Calculated properties

crystal; symmetry; system; functional; remark; result; expt.
AlB2-type NbB₂; -; -; PBE; -; "DOS near E_F (about ±0.2 eV) 0.344 states/eV per atom; mean magnitude of the group velocity on the Fermi surface 8.121 10⁵ m/s; direction-averaged Drude plasma frequency 8.433 eV; ħω_p,ab 8.319 eV; free-carrier plasma energy in the c direction 8.657 eV; orientationally averaged ρλ figure of merit 6.023 10⁻¹⁶ Ω m²"; -
B₃Al₅N₈; Pm, No. 6; -; PBEsol; -; "hole effective mass m_h* harmonically averaged over directions 0.925 m₀; Voigt–Reuss–Hill shear modulus 133.3 GPa; Young's modulus E in the Hill approximation 337.3 GPa; Poisson's ratio (Voigt–Reuss–Hill average) 0.265; calculated Vickers hardness (empirical relation) 20.13 GPa"; -
InSc₂N₃; Immm, No. 71; ε = -3% along [010], all other strain components zero; PBE; -; electron effective mass 0.42 m₀; -
AlCo; Pm-3m; on the lattice of TiCo; PBEsol; -; compression modulus 114 GPa; unstrained AlCo (CsCl type, Pm-3m): bulk modulus = 162 GPa
AlMn₄ScO₇; P6₃/mmc, No. 194; -; PBE+U; -; net magnetization 0.0 Bohr magnetons per atom; -
MoW₃S₇Se; P3m1, No. 156; -; PBE; -; computed smallest direct gap 1.539 eV; -
B2 FeCo; -; -; MEAM (force field); -; ΔE (vs. Imma phase) -0.57 meV per atom; -
GaGe₂SbS₅; -; 2D form, in the ScGe₂SbS₅ lattice; PBE; doubtful; electron affinity 5.1 eV; -